{"formula": "tetragonal Cu2 Hg1 O4", "sg": "I4_1/a, tetragonal", "case": "Hg self-interstitial (Hg_i), assuming phase equilibrium with the bulk decomposition products", "xc": "r2SCAN with HSE06 band edges", "remark": "further charges may be stable", "E_form at the VBM (q = +2) [eV]": 0.79}
{"formula": "As1 Ga1", "case": "Si–Zn defect pair (Si_As–Zn_Ga)", "xc": "DFT-r2SCAN", "(0/-1) charge transition level above the VBM [eV]": 0.06, "(-1/-2) charge transition level above the VBM [eV]": 0.40}
{"formula": "monoclinic Bi4 Br2 Ir1", "sg": "C2/m, monoclinic", "case": "193Ir Mössbauer spectroscopy", "xc": "r2SCAN+rVV10", "QS(Ir) [mm/s]": 0.99, "Ir-site Vzz [×10²¹ V/m²]": 6.11, "asymmetry parameter η of the Ir EFG tensor": 0.56}
{"formula": "C9H11N3O2S", "sg": "P-1", "xc": "r2SCAN+rVV10 shifted to the HSE06 gap", "reciprocal dispersive power": 7.9}
{"formula": "orthorhombic Pt1 Rh2 Sb1", "sg": "Immm, orthorhombic", "xc": "DFT-r2SCAN", "Pt-site Vzz [×10²¹ V/m²]": -8.45, "asymmetry parameter η of the Pt EFG tensor": 0.21}
{"formula": "FeNi5Pt6", "sg": "Immm", "xc": "r2SCAN + SOC", "Fe orbital moment for magnetization along the b axis [μ_B]": 0.076, "orbital magnetic moment of iron with spins along the a axis [μ_B]": 0.074}
{"formula": "rhombohedral Al2 Co1 Se4", "sg": "R-3m, rhombohedral", "xc": "DFT-r2SCAN", "Weiss constant θ [K]": -147}
{"formula": "monoclinic Au2 Cs6 O1 Rb2", "sg": "C2/m, monoclinic", "xc": "DFT-r2SCAN", "Au NQCC (absolute value) [MHz]": 73.3, "position of the highest-frequency peak in the gold NQR spectrum [MHz]": 36.7}
{"formula": "orthorhombic Mg1 Se2 Zn1", "sg": "Pmn2_1, orthorhombic", "case": "Mg self-interstitial (Mg_i)", "xc": "DFT-HSE06", "(+2/0) charge transition level above the VBM [eV]": 2.05, "(+2/0) charge transition level below the CBM [eV]": 0.95}
{"formula": "triclinic Ge5 Si11", "sg": "P1, triclinic", "case": "negative charge carriers (e⁻)", "xc": "r2SCAN + SOC", "remark": "The undoped crystal's own electrons and holes change the coefficient by 10 μV/K or more up to 10¹⁹ per cm³ at 900 K, and the second set's often at heavier doping and lower temperature too. Those values hang on the gap, and on giving electrons and holes the same relaxation time. r2SCAN usually makes a gap too narrow. HSE06 gives these bands a gap of 1.03 eV", "maximum power factor per unit relaxation time (PF/τ) at 900 K [×10¹⁰ W/(m K² s)]": 67}
{"formula": "orthorhombic Cl4 Os1", "sg": "Cmmm, orthorhombic", "xc": "r2SCAN + SOC", "MAE density [MJ/m³]": 1.07, "magneto-crystalline anisotropy energy E_MCA [meV per magnetic atom]": 0.78}
{"formula": "CrNi14Ge", "sg": "P4/mmm", "xc": "r2SCAN + SOC", "μ_orb of Cr (spins ∥ c) [μ_B]": 0.003, "orbital magnetic moment of chromium with spins along the a axis [μ_B]": 0.007}
{"formula": "rhombohedral Gd1 S1 Se1 Tl1", "sg": "R3m, rhombohedral", "xc": "r2SCAN + SOC", "Gd orbital magnetic moment (spin quantization axis along [−0.37 −0.19 1]) [μ_B]": 0.020, "Gd orbital moment for magnetization along the b axis [μ_B]": 0.018}
{"formula": "triclinic As2 Fe3 O16", "sg": "P-1, triclinic", "xc": "r2SCAN+U", "As-site Vzz [×10²¹ V/m²]": 5.54, "asymmetry parameter η of the As EFG tensor": 0.45, "As NQCC (absolute value) [MHz]": 41.7, "position of the highest-frequency peak in the arsenic NQR spectrum [MHz]": 21.5}
{"formula": "monoclinic Fe1 Mn2 O4", "sg": "C2/c, monoclinic", "xc": "r2SCAN+U", "stiffness matrix element C46 [GPa]": 0.5}
{"formula": "triclinic Ge3 Si13", "sg": "P1, triclinic", "xc": "DFT-r2SCAN", "remark": "signs depend on the cell's orientation", "d31 coefficient for second-harmonic generation [pm/V]": 0.04, "d11 coefficient for second-harmonic generation [pm/V]": 0.02}